Computed values

| Compound | Symmetry | Case | Method | Result |
|---|---|---|---|---|
| Cs2GeCl5Br | I4mm | - | GGA-PBEsol | single-crystal elastic constant C33 16.21 GPa; single-crystal elastic constant C44 7.32 GPa; Poisson's ratio (Hill) 0.267; longitudinal sound speed in the polycrystalline material 2.311 km/s; transverse wave speed cT in a polycrystalline solid 1.303 km/s; Debye characteristic temperature from elastic data 138.3 K |
| ZrRhAs | No. 189 | - | r²SCAN | density of states within about 0.2 eV of the Fermi energy 0.410 states/eV per atom; Voigt–Reuss–Hill shear modulus 61.99 GPa; E_VRH 167.0 GPa; single-crystal elastic constant C11 240.9 GPa; single-crystal elastic constant C12 154.9 GPa; single-crystal elastic constant C13 144.5 GPa |
| Au3Cu | No. 166 | (10-10) surface, d_slab = 8.2 Å | GGA-PBEsol | density of states within about 0.2 eV of the Fermi energy 0.315 states/eV per atom |
| Hf2Ti4In3 | No. 12 | - | r²SCAN | a-axis lattice constant 14.93 Å; unit cell dimension b 3.211 Å; c lattice constant 7.901 Å; theoretical density 8.391 g/cm³; average nearest-neighbor distance 2.889 Å; β angle of the conventional unit cell 111.1 ° |